Formula & Symmetry & Case & Functional & Remark & Result \\
\hline
Ni$_{3}$RhSe$_{8}$ & P$\bar{3}$m1 & two-dimensional crystal, 1 layer & DFT-LDA & - & DOS within ~0.2 eV of E$_{F}$ 0.418 states/eV per atom \\
Au$_{2}$CaMg & - & (10$\bar{1}$0)-oriented film, about 9 Å thick (on the ordered crystal's own axes), with Pd for the outermost Au & HSEsol & doubtful & DOS within ~0.2 eV of E$_{F}$ 0.311 states/eV per atom \\
Se$_{4}$Sn$_{3}$ & R$\bar{3}$m & - & OFR2 & - & DOS within ~0.2 eV of E$_{F}$ 0.440 states/eV per atom \\
SrPt2CuSi2 & P-3m1 & (10-10) surface, 14.4 Å film & r2SCAN+SOC & - & DOS within ~0.2 eV of E$_{F}$ 0.433 states/eV per atom \\
Cd5S3Se2 & Immm & (100) surface, 5.8 Å film & GGA-PBEsol & - & DOS within ~0.2 eV of E$_{F}$ 0.333 states/eV per atom \\
CrMoCN & P3m1 & (11-20) surface, 4.2 Å film & DFT-LDA & - & DOS within ~0.2 eV of E$_{F}$ 0.595 states/eV per atom \\
Pt$_{2}$Ta & Cmcm & - & HSE & - & DOS within ~0.2 eV of E$_{F}$ 0.283 states/eV per atom \\
ScZrZn2 & - & (010) film, about 14 Å thick ({110} on the underlying cubic axes) & HSE & - & DOS within ~0.2 eV of E$_{F}$ 0.588 states/eV per atom \\
(100)-oriented Al$_{2}$Pd$_{8}$Sb surface & C2/m & 6.6 Å film & GGA-PBEsol & - & DOS within ~0.2 eV of E$_{F}$ 0.516 states/eV per atom \\
(100)-oriented Ca$_{4}$NSb$_{2}$ surface & I4/mmm & 11.8 Å film & TM & - & DOS within ~0.2 eV of E$_{F}$ 0.580 states/eV per atom \\
SrAu4CuGa2 & R-3m & - & GGA-PBEsol & - & DOS within ~0.2 eV of E$_{F}$ 0.391 states/eV per atom; G$_{VRH}$ 24.88 GPa; VRH-averaged elastic modulus E 67.94 GPa; elastic stiffness constant C$_{11}$ 151.8 GPa; elastic stiffness constant C$_{12}$ 82.88 GPa; elastic stiffness constant C$_{13}$ 57.55 GPa \\
(110)-oriented Ag$_{3}$Ti$_{2}$ surface & P4/nmm & 4.7 Å film & r²SCAN & - & DOS within ~0.2 eV of E$_{F}$ 0.784 states/eV per atom; electron spin polarization in an energy window around E$_{F}$ 19.23 %; highest spin magnetic moment among all atomic sites 1.373 μB \\